Calculated properties

[r²SCAN] Rh2La2Ge in C2/c, No. 15: electrons per atom (filled shells, Ge 4s) = 1.4, band centre from the Fermi level (filled shells, Ge 4s) = -8.97 eV, electrons per atom (filled shells, Ge 4p) = 2.8, band centre from the Fermi level (filled shells, Ge 4p) = -2.94 eV